Calculated properties

otherwise H-covered Si(001)-2×1, band of the rock of GeH3 bonded to Ge (2 modes per cell) at the reacting site after the step GeH4(g) → GeH3* + H* (at the two atoms of one dimer (bare Ge and bare Ge)), 2.4 nm² cell / GGA-PBEsol (remark: not checked against measurements; the product may have lower forms) / infrared intensity (per cell, field normal to the surface): 1.2 km/mol
NH2/NH-terminated β-Si3N4(0001) (6.0 NH2 nm⁻², 6.0 NH nm⁻²), band of the scissor of NH2 bonded to Si (2 modes per cell) at the reacting site before the step N-H* + SiMe2(NMe2)2 → N-SiMe(NMe2)2* + CH4, 1.5 nm² cell / rev-vdW-DF2 (remark: not checked against measurements) / infrared intensity (per cell, field normal to the surface): 57 km/mol
hydroxylated (101) face of α-cristobalite SiO2 with 4.9 OH nm⁻² present as single silanols, band of the Si-O stretch of OH bonded to Si (mixed with the bend of OH bonded to Si; motion of the slab's own bonds; 4 modes per cell) at the reacting site before the step O-H* + HfCp(NMe2)3 → O-Hf(C5H5)(NMe2)2* + HNMe2, 1.6 nm² cell / GGA-PBEsol (remark: not checked against measurements; rough, from few k-points) / infrared intensity (per cell, summed over both in-plane directions): 650 km/mol
hydroxylated monoclinic HfO2(-111), with 2.3 terminal OH and 2.3 bridging OH per nm², band of the Hf-O stretch of OH bonded to two Hf (mixed with the skeletal bend at Hf bonded to three Cl and three O; one mode per cell) at the reacting site after the step O-H* + HfCl4 → O-HfCl3* + HCl, 1.3 nm² cell / rev-vdW-DF2 (remark: not checked against measurements; the product may have lower forms; less sure, as it couples to atoms that were held) / infrared intensity (per cell, field normal to the surface): 6.0 km/mol
zinc-blende ZnS(110) with 1 ML of H2S (one per surface Zn), one-third dissociated into SH and H, band of the torsion of SH2 bonded to Zn (2 modes per cell), 1.2 nm² cell / GGA-PBEsol (remark: not checked against measurements; rough, from few k-points) / infrared intensity (per cell, summed over both in-plane directions): 210 km/mol
Ge(100)-(2×1):H,OH (one of each per dimer, OH at the same end of every dimer in a row), band of the torsion of OH bonded to Ge (the lower in wavenumber of 2 such; one mode per cell) at the reacting site after the step O-H* + SiMe3(NMe2) → O-SiMe3* + HNMe2, 1.3 nm² cell / GGA-PBEsol (remark: not checked against measurements; the product may have lower forms) / infrared intensity (per cell, field normal to the surface): 1.6 km/mol
NH2/H-terminated AlN(10-10) (one NH2 on each surface Al, one H on each surface N), band of the antisymmetric Al-N stretch of NH bonded to three Al (mixed with the skeletal bend at NH bonded to three Al; one mode per cell) at the reacting site after the step N-H* + Hf(NEtMe)4 → N-Hf(NEtMe)3* + HNEtMe, 0.9 nm² cell / rev-vdW-DF2 (remark: not checked against measurements; the product may have lower forms) / infrared intensity (per cell, field normal to the surface): 1.1 km/mol
H-saturated Si0.5Ge0.5(100)-(2×1) with one H per dimerized surface atom, band of the Mo-Cl stretch of Cl bonded to Mo (mixed with the skeletal bend at Mo bonded to Cl, two O and Si; one mode per cell) at the reacting site after the step Si-H* + MoO2Cl2 → Si-MoO2Cl* + HCl, 1.2 nm² cell / GGA-PBEsol (remark: not checked against measurements; one random arrangement of the alloy; the product may have lower forms) / infrared intensity (per cell, field normal to the surface): 7.9 km/mol